Simulation summary

Al2AsP (P4/mmm, #123) by DFT-PBEsol -> elastic constant C33 194.3 GPa, elastic constant C44 34.44 GPa, Poisson's ratio (Hill average) 0.295, longitudinal speed of sound in a polycrystal 6.431 km/s, transverse speed of sound in a polycrystal 3.466 km/s, elastic Debye temperature 447.7 K
Ga2In3PSb4 (R3m, #160) by DFT-PBEsol -> elastic constant C33 94.77 GPa, elastic constant C44 21.58 GPa, Poisson's ratio (Hill average) 0.297, Vickers hardness (empirical estimate) 3.383 GPa, longitudinal speed of sound in a polycrystal 3.766 km/s, transverse speed of sound in a polycrystal 2.025 km/s
silver selenide (Ag5Se4) (I4/m, #87) by DFT-PBEsol -> elastic constant C33 70.15 GPa, elastic constant C44 3.74 GPa, Poisson's ratio (Hill average) 0.444, longitudinal speed of sound in a polycrystal 3.003 km/s, transverse speed of sound in a polycrystal 0.952 km/s, elastic Debye temperature 111.7 K
lanthanum rhodium cobalt arsenide (LaRhCoAs2) (P4/nmm, #129) by DFT-PBEsol -> elastic constant C33 241.4 GPa, elastic constant C44 90.13 GPa, Poisson's ratio (Hill average) 0.282
intermetallic RhNiCu4 (P4/mmm, #123) by DFT (LDA) -> elastic constant C33 251.6 GPa, elastic constant C44 128.3 GPa, Poisson's ratio (Hill average) 0.350, longitudinal speed of sound in a polycrystal 5.639 km/s, transverse speed of sound in a polycrystal 2.709 km/s, elastic Debye temperature 405.1 K
indium aluminum sulfide (InAlS2) (I4/mcm, #140) by DFT-PBEsol -> elastic constant C33 123.8 GPa, elastic constant C44 25.33 GPa, Poisson's ratio (Hill average) 0.228, longitudinal speed of sound in a polycrystal 4.439 km/s, transverse speed of sound in a polycrystal 2.636 km/s, elastic Debye temperature 309.7 K
intermetallic Ti2InAl (P4/mmm, #123) by DFT-r2SCAN -> elastic constant C33 183.1 GPa, elastic constant C44 94.56 GPa, Poisson's ratio (Hill average) 0.254, longitudinal speed of sound in a polycrystal 5.987 km/s, transverse speed of sound in a polycrystal 3.440 km/s, elastic Debye temperature 438.3 K
scandium indium tin fluoride (ScInSnF6) (P3, #143) by vdW-DF-C09 -> elastic constant C33 26.76 GPa, elastic constant C44 15.75 GPa, Poisson's ratio (Hill average) 0.293
intermetallic VHg2Ga (P4/mmm, #123) by DFT-r2SCAN -> elastic constant C33 148.0 GPa, elastic constant C44 45.28 GPa, Poisson's ratio (Hill average) 0.337, longitudinal speed of sound in a polycrystal 3.654 km/s, transverse speed of sound in a polycrystal 1.812 km/s, elastic Debye temperature 232.5 K
titanium niobium molybdenum nitride (TiNbMo2N4) (P-6m2, #187) by DFT-PBEsol -> elastic constant C33 800.4 GPa, elastic constant C44 251.3 GPa, Poisson's ratio (Hill average) 0.217, longitudinal speed of sound in a polycrystal 9.033 km/s, transverse speed of sound in a polycrystal 5.429 km/s, elastic Debye temperature 831.7 K
intermetallic NbNi3 (P63/mmc, #194) by HSEsol -> elastic constant C33 420.6 GPa, elastic constant C44 77.29 GPa, highest zone-centre vibration of the computed cell 286.4 cm⁻¹, Poisson's ratio (Hill average) 0.310, longitudinal speed of sound in a polycrystal 6.409 km/s, transverse speed of sound in a polycrystal 3.365 km/s
CHfNZr (P3m1, #156) by DFT-PBEsol -> elastic constant C33 471.7 GPa, elastic constant C44 200.7 GPa, Poisson's ratio (Hill average) 0.209
Pd7GaAs2 (I4/mmm) by DFT-PBEsol -> elastic constant C33 213.6 GPa, elastic constant C44 67.29 GPa, Poisson's ratio (Hill average) 0.355, longitudinal speed of sound in a polycrystal 4.872 km/s, transverse speed of sound in a polycrystal 2.311 km/s, elastic Debye temperature 310.2 K
Ca3La2 (R-3m) by DFT-PBEsol -> elastic constant C33 46.50 GPa, elastic constant C44 8.36 GPa, Poisson's ratio (Hill average) 0.294, longitudinal speed of sound in a polycrystal 3.181 km/s, transverse speed of sound in a polycrystal 1.718 km/s, elastic Debye temperature 169.9 K
intermetallic BaZn2AlSn (I4mm, #107) by DFT-PBEsol -> elastic constant C33 85.23 GPa, elastic constant C44 22.07 GPa, Poisson's ratio (Hill average) 0.294, longitudinal speed of sound in a polycrystal 3.839 km/s, transverse speed of sound in a polycrystal 2.074 km/s, elastic Debye temperature 241.4 K
Ta10Ge5Si (I422) by DFT-HSE06 -> elastic constant C33 360.6 GPa, elastic constant C44 129.3 GPa, Poisson's ratio (Hill average) 0.255